| crystal | symmetry | case | method | result | measured |
|---|---|---|---|---|---|
| Cs2PbCl6 | P-3m1 | (10-10) surface, 18.9 Å film | r2SCAN meta-GGA | computed lowest direct band-gap energy E_dir 1.780 eV | - |
| Ti3InN | Pm-3m | Sn substituting for Ti, 16.7% Sn | mBEEF | computed highest occupied to lowest unoccupied eigenvalue gap 0.000 eV | - |
| CoIrTa4 | P4/mcc | (101) surface, 9.8 Å film | r2SCAN meta-GGA | γ_surf 2.81 J m-2 | - |
| Ti3SiC | Pnma | (001) surface, 11.8 Å film | DFT (PBEsol) | electronic DOS in a window of about ±0.2 eV centered on the Fermi energy 0.855 states/eV per atom | - |
| AlAuS2 | P2/c | (010) surface, 3.5 Å film | HSE03 | computed band gap 2.60 eV | - |
| AlGaS4Sr | I222 | - | MS1 | atomic volume 24.3 A^3/atom | - |
| F4H4O2RbV | C2/c | neutral fluorine vacancy (Vac_{F}) (site 1 of 2), 24-atom cell, from the pure elements | r2SCAN+D3(BJ) | defect formation enthalpy ΔH_f 5.48 eV | - |
| magnesium orthosilicate | P-3m1 | - | r2SCAN+rVV10 | computed largest energy gap near the Fermi level 5.607 eV; computed highest occupied to lowest unoccupied eigenvalue gap 5.607 eV | Mg2SiO4 (forsterite, Pnma): band gap 8.4 eV (single crystal) |
| ordered Cu2HgGeTe3.5S0.5 | P1 | - | r2SCAN meta-GGA | mixing energy relative to Cu2HgGeS4 and Cu2HgGeTe4 in the Pmn21 structure 12.75 meV atom⁻¹ | - |
| LaPdGeN | P4/nmm | C substituting for N, 1 in 8 | r2SCAN+rVV10 | electronic DOS in a window of about ±0.4 eV centered on the Fermi energy 0.358 states/eV per atom | - |
| Ag2Ta3 | - | slab cut parallel to the (110) plane, about 7 Å thick, with Au for the outermost Ag | HSE06 hybrid DFT | electron work function 4.76 eV | - |
| AgNi8Y3 | Cm | neutral yttrium vacancy (V_{Y}) (next to 1 Ag, 12 Ni and 3 Y), 36-atom cell, from the pure elements | r2SCAN meta-GGA | defect formation enthalpy ΔH_f 2.24 eV | - |